Pt2AgB in P21/m, Zn substituting for Ag, 1 in 8 by BLYP (remark: doubtful: it includes the strain energy of another functional's geometry) => substitution energy -0.66 eV
cubic Cu₃AsS₄ in P4̄3m, #215, magnesium substitutional on arsenic, site fraction 1/4 by r2SCAN => substitution energy -2.48 eV
epsilon-tricobalt nitride, sulfur substitutional on nitrogen, site fraction 1/6 by r2SCAN => substitution energy 0.61 eV
monoclinic GaAl₅As₄Sb₂ in P2, #3, beryllium substitutional on aluminum (site 1 of 3), site fraction 1/10 by r2SCAN+SOC (remark: doubtful: it includes the strain energy of another functional's geometry) => substitution energy 1.26 eV
trigonal ScHf₃Al₈ in P3m1, #156, lead substitutional on aluminum (site 3 of 4), site fraction 1/24 by HSE06 => substitution energy 1.88 eV
orthorhombic La₂GaTe in Cmcm, #63, aluminum substitutional on gallium, site fraction 1/8 by PBEsol => substitution energy 0.49 eV
trigonal Zr₆CuTe₂ in P31m, #157, selenium substitutional on tellurium, site fraction 1/12 by SG4 (remark: doubtful: it includes the strain energy of another functional's geometry) => substitution energy -0.45 eV
Y8SiAs4S3 in R-3m, Sb substituting for As (site 1 of 2), 1 in 8 by r2SCAN+D3(BJ) => substitution energy 1.21 eV
orthorhombic Si₁₁C in Pmm2, #25, arsenic substitutional on silicon (site 5 of 7), site fraction 1/44 by r2SCAN+SOC (remark: doubtful: it includes the strain energy of another functional's geometry) => substitution energy -0.01 eV
rhombohedral Cr₃GaN in R3̄m, #166, mercury substitutional on gallium, site fraction 1/7 by mBEEF (remark: doubtful: it includes the strain energy of another functional's geometry) => substitution energy 1.41 eV
orthorhombic YAlGeO₅ in Pbam, #55, bismuth substitutional on germanium, site fraction 1/4 by r2SCAN => substitution energy 4.57 eV
rhombohedral indium gallium zinc oxide (InGaZnO₄) in R3m, #160, rhodium substitutional on zinc, site fraction 1/7 by PET-OMat-S (machine-learned potential) => substitution energy 3.87 eV
Ba2Hg in I4/mmm, Au substituting for Hg, 1 in 9 by r2SCAN => substitution energy -0.25 eV
hexagonal Cu₆InGa in P6̄m2, #187, palladium substitutional on copper (site 1 of 2), site fraction 1/36 by PET-OMat-S (machine-learned potential) => substitution energy -0.73 eV
tetragonal Fe₄Al₃B₂ in P4/mmm, #123, platinum substitutional on iron (14-fold site), site fraction 1/16 by LDA (remark: doubtful: it includes the strain energy of another functional's geometry) => substitution energy 0.19 eV
trigonal Rh₂NiZn₃ in P3̄m1, #164, gallium substitutional on zinc (next to 1 Ni, 7 Rh and 6 Zn), site fraction 1/18 by r2SCAN => substitution energy -0.97 eV
hexagonal TbIr₃B₂ in P6/mmm, #191, carbon substitutional on boron, site fraction 1/12 by PBEsol => substitution energy 2.26 eV
K2Ca2PAs in P4mm, Ge substituting for As, 1 in 4 by WC (remark: doubtful: it includes the strain energy of another functional's geometry) => substitution energy 2.41 eV
tetragonal Sn₃Si₅Ge₈ in I4̄, #82, indium substitutional on silicon (site 2 of 3), site fraction 1/10 by PBEsol (remark: doubtful: it relaxed to a cell whose proportions differ from the given one's by over 8%) => substitution energy 0.49 eV
Y2Ni2O7 in Fd-3m, N substituting for O (next to 2 Ni), 1 in 28 by r2SCAN => substitution energy 3.85 eV
orthorhombic YPt₂Ge₂ in Cmme, #67, arsenic substitutional on germanium (4-fold site), site fraction 1/12 by HSE06 (remark: doubtful: it includes the strain energy of another functional's geometry) => substitution energy 0.24 eV
alpha-yttrium dicarbide, tungsten substitutional on yttrium, site fraction 1/16 by PBEsol => substitution energy 4.15 eV
cubic V₆SnGe in Pm3̄, #200, zinc substitutional on germanium, site fraction 1/4 by r2SCAN => substitution energy 1.81 eV
tetragonal MgGa₂SnAs₄ in I4̄2m, #121, aluminum substitutional on gallium, site fraction 1/8 by HSE06 (remark: doubtful: it includes the strain energy of another functional's geometry) => substitution energy -0.36 eV